Calculated properties

Formula	Symmetry	System	Theory	Remark	Result
TiRh	-	(001)-oriented slab, roughly 8 Å in thickness, outermost Rh sites occupied by Ni	PBEsol	-	E_vac − EF 4.10 eV
Co2HfSi2	I4/mmm	Li substituting for Hf, 1 in 5	r2SCAN	-	unit-cell edge length a 3.707 Å; cell length c 9.533 Å; mean dopant–neighbour distance over the 16 closest atoms 2.945 Å; change in cell volume per atom 0.268 %
Pt5Zn6	Immm	V_Zn (q = 0) defect (13-fold site), 33-atom cell, Zn-rich growth conditions	MACE-MPA-0 (machine-learned potential)	-	ΔEf 1.55 eV
ZrTiGeSi3	C2	(100) surface, t_film = 8.7 Å	r2SCAN	-	D(E) averaged from about 0.2 eV below to about 0.2 eV above EF 0.447 states/eV per atom
CoTeBr	C2/m	isolated sheet, 5-layer-thick film	r2SCAN	-	CBM depth below vacuum 4.47 eV
Cu2ZnSnS4	I-42m	Se substituting for Sn, 1 in 4	HSE06	-	computed widest DOS gap near the Fermi level EF 0.846 eV; computed energy of the lowest unoccupied state relative to the highest occupied state 0.846 eV
Mg8Bi	I4/mmm	-	HSEsol+SOC	-	computed Eg 0.00 eV
CrRh2	I4/mmm	(001) surface, t_film = 11.0 Å	vdW-DF-C09	-	E_vac − EF 4.57 eV
Heusler-type trimanganese silicide	-	-	PBEsol+DMFT	doubtful: the result may owe much to the strain of another method's geometry	largest long-lived d-shell local moment in the paramagnetic state 2.232 Bohr magnetons; largest equal-time local magnetic moment of any d shell 2.705 Bohr magnetons
Sr4Ca2SnGeTe8	C2/m	-	HSE06	-	cell volume per atom 34.4 Å3/atom
Ta4Pd	Fmmm	(001) surface, 11.1 Å film	rev-vdW-DF2	-	D(E) averaged from about 0.2 eV below to about 0.2 eV above EF 0.978 states/eV per atom
TaPt	Pmma	-	HSE06	doubtful: it includes the strain energy of another functional's geometry	E_f -0.77 eV/atom
PbSnTe2	R3m	neutral Sn-on-Pb antisite, 28-atom cell	r2SCAN	-	average nearest-neighbor outward relaxation at the defect site -0.008 Å; maximum displacement of a host atom from its unrelaxed position 0.037 Å
Ag7Sn3	C2/m	-	HSE06	-	computed Eg 0.00 eV
RuPdGa2	Fm-3m	-	HSE06	-	computed Eg 0.00 eV
Mo2Te3S	Cm	-	SG4	doubtful: it includes the strain energy of another functional's geometry	E_f -0.45 eV/atom
Ge3SSeTe	Cm	(010) surface, t_film = 7.9 Å	HSEsol	-	valence band maximum below the vacuum level 5.18 eV
Ca2Cu3ZnGa4	P-4m2	Al substituting for Ga (site 3 of 3), 1 in 16	r2SCAN	-	change in cell volume per atom 0.232 %
kyanite (Al2SiO5)	P-1	Au substituting for Al (site 4 of 4), 1 in 8	DD-r²SCANH	-	computed energy of the lowest unoccupied state relative to the highest occupied state 4.075 eV; net spin magnetisation per cell 2 Bohr magnetons; largest local spin magnetic moment μ_spin 1.088 Bohr magnetons
AsP3	Cm	isolated sheet, 3-layer-thick film	r²SCAN+D3(BJ)	-	mean distance to the closest neighbouring atom 2.274 Å; thickness t measured between outermost atomic centres 10.61 Å; avg. interlayer spacing 4.638 Å
Tl4ZrTe4	C2/m	-	PBEsol	-	Debye characteristic temperature from elastic data 122.8 K
Ba2SrB2O6	C2/m	-	PBEsol	-	cell volume per atom 14.4 Å3/atom
BaMgAuZn	R3m	(11-20) surface, t_film = 9.4 Å	rev-vdW-DF2	-	E_vac − EF 3.27 eV
Sc2NiAl4Si2	-	(001)-oriented slab, approximately 9 Å thick, indexed in the unit cell of the ordered structure	LDA	-	D(E) averaged from about 0.2 eV below to about 0.2 eV above EF 0.655 states/eV per atom